First-principles data

- single C-for-Ti substitution 2.8 Å deep in the Si/Ti-terminated C54-TiSi2(131) slab, axes a < b < c, C relaxes off the site: r²SCAN+rVV10 on rescaled rev-vdW-DF2 geometries (remark: the same calculation in rev-vdW-DF2 missed its lab check on pure metals; metastable, as a structure with a displaced host atom lies over 1 eV lower) E_sub (C from CH4(g) − 2 H2(g), Ti to Ti(s)) 6.42 eV, seg. energy (ref. like site at depth 4.6 Å, negative favors this site) -0.23 eV